Computed values

Cd$_9$Te$_7$Se$_2$ in P-4m2 by a learned potential, quasi-harmonic to first order, on a structure that the potential relaxed and DFT didn't → average linear thermal expansion coefficient at 300 K (machine-learning potential) 6.4 ppm/°C, MLIP-predicted mean CLTE, 300 K to 1000 K 6.7 ppm/°C, thermodynamic Grüneisen parameter at 300 K computed with a machine-learned interatomic potential 0.60, constant-volume temperature derivative of pressure at 300 K from a machine-learned force field 0.74 MPa/K, axial thermal expansivity along a at T = 300 K using a machine-learned force field 6.3 ppm/°C, linear thermal expansion coefficient along the b axis at 300 K from a machine-learned potential 6.3 ppm/°C
Be$_3$B$_2$O$_3$N$_2$ in R3m, (01-12) surface by r2SCAN (remark: may be polar) → surface energy per unit area 2.25 J m⁻²
Sc$_9$Pb$_2$N$_6$S$_2$ in P-3m1 by r2SCAN → net spin moment 0.00 μ_B/atom
Ru$_{15}$Sr$_8$P$_{16}$ in P-4m2, (001) surface, slab: large by RPBE → H adsorption energy (RPBE) -0.32 eV, ΔE_CH$_3$* (RPBE) 0.43 eV, RPBE adsorption energy difference ΔE_H − ΔE_CH$_3$ -0.76 eV
ZnAuNi in P4mm by vdW-DF-cx → calculated E$_g$ 0.00 eV
Na$_7$O$_6$P in Pna2$_1$, (100) surface by PBEsol → ionization potential (IP) 2.99 eV
ReMo$_5$Al$_4$N$_{12}$ in Amm2 by PBEsol → theoretical density 7.42 g/cm^3, energy above the convex hull of competing phases -8 meV per atom, electronic density of states at the Fermi level N(E$_F$) 0.18 per eV per atom
MoSnBe$_3$Ag$_6$SiTe$_{12}$ in Cm by r²SCAN+rVV10 → V/N 28.8 Å³/atom
Ta$_2$HgS$_4$ in Pmm2 by r²SCAN+rVV10 → E$_f$ -0.98 eV/atom
TiZn$_4$Ge$_2$SiN$_8$ in P1 by HSE06 → calculated E$_g$ 4.09 eV
Cs3Tb2Te2BrCl4 in Pmmn by r²SCAN+rVV10 → E$_f$ -2.20 eV/atom
Nb5Ge3C in P63/mcm, (0001) surface by r²SCAN+rVV10 → WF 3.77 eV
Si$_5$O$_{25}$As$_6$ in P-31c by r2SCAN → net spin moment 0.00 μ_B/atom
TaCuO$_3$ in R-3c by r²SCAN+U (remark: with most of the surface rearranged) → weighted surface energy of the Wulff shape 0.99 J m⁻², Wulff area fraction of the main facet family 29 %, ECS flatness 1, elongation of the equilibrium morphology 1.05, ECS sphericity 0.96, formation energy ΔE$_f$ for a 5 nm crystallite -2.277 eV/atom
Li3AlSb2 in Cmce by r²SCAN+rVV10 → theoretical density 3.60 g/cm^3, energy above the convex hull of competing phases -23 meV per atom, cohesive energy per atom 2.95 eV/atom
W$_4$TiC$_5$ in R-3m by r2SCAN → V/N 10.3 Å³/atom
CoNiO$_2$ in C2/m, (111) surface by r2SCAN → ionization potential (IP) 4.80 eV
Fe$_5$Na$_4$O$_{10}$ in P-1 by r²SCAN+U+rVV10 (remark: the magnetic order is undecided) → net spin moment 0.00 μ_B/atom
SnHgCu$_2$Se$_3$S in Cm by r2SCAN → V/N 23.8 Å³/atom
Sc2MnB6 in Pbam by r2SCAN → net spin moment 0.00 μ_B/atom
CHA-type silica, Cu$_\text{i}$ by the study of a defect (r²SCAN, against HSE06's band edges) → ΔE$_f$ of the defect at midgap under optimal growth conditions for its formation 2.19 eV, Cu_i formation energy (E$_F$ at midgap, elemental Cu reference) 2.19 eV
Ti$_2$MnO$_6$ in Cmmm by r2SCAN → net spin moment 0.00 μ_B/atom
Li2Ag4Ca3Mg3F18 in P4/mmm by HSE06 → calculated E$_g$ 4.28 eV
HfAgRbSeS$_2$ in P2$_1$/m by r2SCAN → electronic contribution to the dielectric constant from r2SCAN 5.87
ZnPdBa in P6$_3$/mmc by PBEsol → theoretical density 6.71 g/cm^3, energy above the convex hull of competing phases 8 meV per atom, electronic density of states at the Fermi level N(E$_F$) 0.48 per eV per atom
Hg$_2$Fe$_2$Ti$_3$ in I4/mmm by r2SCAN → E$_f$ -0.12 eV/atom
cristobalite-like boron phosphate, ion: H, by: interstitial, directions: 3 by a learned potential (on structures that it relaxed and DFT didn't) → E$_m$ (H_i, 3D, MLIP) 0.72 eV
ZnPb$_2$Ba$_2$O$_7$ in P-42$_1$m by r2SCAN → theoretical density 6.38 g/cm^3, energy above the convex hull of competing phases 126 meV per atom, cohesive energy per atom 4.33 eV/atom
Nb$_3$Mg$_2$Tb$_2$NaB$_{12}$ in P-6m2 by r²SCAN+rVV10 → E$_f$ -0.62 eV/atom
BiLu$_2$O$_2$ in I4/mmm by a learned potential, quasi-harmonic to first order, on a structure that the potential relaxed and DFT didn't → thermal expansion coefficient along the c axis at 300 K from a machine-learned potential 11.9 ppm/°C
ThSi (thorium monosilicide) in Cmcm by r2SCAN → E$_f$ -0.70 eV/atom; vs experimental value: ThSi (Pnma): formation enthalpy -30.6 kcal/mol (298 K)
Pd$_{23}$Ba$_{12}$B in P3m1 by r2SCAN → theoretical density 8.60 g/cm^3, energy above the convex hull of competing phases 33 meV per atom, cohesive energy per atom 4.07 eV/atom, electronic density of states at the Fermi level N(E$_F$) 0.19 per eV per atom